BaAu2Al (Pnma), (101) surface, terminated by Ba over Au by r2SCAN meta-GGA -> mean tensile surface stress (τ11 + τ22)/2 0.5 N/m
scheelite SrWO4 (I4_1/a), (001) surface, terminated by 2 O over SrW by r2SCAN meta-GGA -> mean tensile surface stress (τ11 + τ22)/2 0.9 N/m